Simulation summary

Compound  Symmetry  Method  Cr 3d projected DOS at the Fermi level (states/eV per Cr atom)  Pd 4d projected DOS at the Fermi level (states/eV per Pd atom)  Te 5s projected DOS at the Fermi level (states/eV per Te atom)  Te 5p projected DOS at the Fermi level (states/eV per Te atom)
Pd₆CrTe  P4/mmm  DFT-r2SCAN  1.67  0.81  0.053  0.71